Calculated properties

the (100) MgCu$_2$O$_3$ surface [Pmmn, orthorhombic] (4.1 Å film) was studied in PBE (remark: doubtful), where its ionization potential equals 5.13 eV.
Within PBEsol, the (11-20) GaAlAsSb surface [P3m1, trigonal] (8.4 Å film) is found to have an ionization potential of 5.05 eV.